Computed values

formula	space group	case	theory	remark	result
gas-phase dissociative ionization e⁻ + SiH3(CH2Ph) → SiH2(CH2Ph)⁺ (rearranged) + H + 2 e⁻	-	-	r2SCAN-D4//ωB97X-D3(BJ)	not checked against measurements	minimum energy thermochemically required for the reaction at 0 K 10.16 eV
polar orthorhombic (Pca21) Hf0.5Zr0.5O2 with Se on 3.12% of the anion sites	-	stress-free, one quasi-random Hf16Zr16O62Se2 cell	r2SCAN+rVV10	-	average effective coordination number of Hf 6.6; average bond length of Hf 2.136 Å; average effective coordination number of Zr 6.5; average bond length of Zr 2.156 Å; average effective coordination number of O 3.4; average bond length of O 2.142 Å
Mo3B2	P4/mbm, no. 127	(110)-oriented single crystal, current direction [001], completely diffuse boundary scattering at the surfaces	r2SCAN + a Boltzmann size-effect model	not checked against measurements; its bulk resistivity comes from a calculation that missed its lab check	295 K resistivity of a 5 nm-thick film 39.0 μΩ cm; 295 K resistivity of a 10 nm-thick film 33.2 μΩ cm; 295 K resistivity of a 20 nm-thick film 30.1 μΩ cm
scandium-doped tetragonal HfO2 (space group P42/nmc) with Sc on 6.25% of its cation sites and compensating vacancies on 1.56% of its O sites	-	coherent with the (001) plane of the polar phase at -1% biaxial strain, in its own most stable orientation, one SQS supercell (Hf30Sc2O63)	r2SCAN+rVV10	-	average effective coordination number of Sc 6.4; average bond length of Sc 2.159 Å; average effective coordination number of Hf 6.7; average bond length of Hf 2.134 Å; average effective coordination number of O 3.4; average bond length of O 2.135 Å
non-defect O atom near the interface of a-InGaZnO4 with an a-SiO2 overlayer (interface model 2)	-	2.1 Å into the amorphous InGaZnO4 from interface 2, total charge +1, reaction: O-H → H on another O, sought towards the channel's middle	DFT (r2SCAN)	one path at one site in one model; an end point may not be fully relaxed; the reactants have a lower arrangement; only H's modes are counted; not checked against measurements	ZPE correction to the forward barrier (H) -0.141 eV; zero-point energy correction to the forward activation energy, with deuterium -0.100 eV; ZPE(transition state) − ZPE(final state) for hydrogen -0.107 eV; zero-point shift of the backward barrier, ²H -0.075 eV; ZPE correction to ΔE_rxn with ordinary hydrogen (protium) -0.035 eV; ZPE correction to the reaction energy (D) -0.024 eV
a-HfO2 on monolayer WSe2	-	Hf atom (bonded to 8 O at 2.06 to 2.31 Å; 5.6 Å into the amorphous HfO2 from the interface) in a stack	r2SCAN ΔSCF on HSE06+D3(BJ) geometries	atoms' shifts narrowly missed their lab check; one small model of the interface; the frozen core made Hf's shifts 21% too large in test molecules	Hf 4f binding energy shift relative to the average inside the amorphous HfO2 0.42 eV
freestanding (110)-oriented HfO2 thin film 4 cation layers thick, cut from the ferroelectric orthorhombic Pca2_1 phase	-	bulk P ∥ c, clean slab	one-shot HSE06 on r2SCAN+rVV10 orbitals and geometries	not checked against measurements	specific surface energy (mean of both faces) 1.6 J/m²; total energy relative to the bulk m-phase (P21/c) 977.6 meV per cation; E(parent bulk) − E(monoclinic P21/c bulk) 71.9 meV per cation
amorphous ternary oxide containing indium and gallium in a mole ratio of 3 to 1	-	O atom (bonded to 3 In and 1 Ga at 2.01 to 2.28 Å), sample 4, generated by quenching, no defect introduced	LAK on r2SCAN geometries	such values missed their lab check; a learned potential made the glass	NQCC C_Q for ¹⁷O 3.15 MHz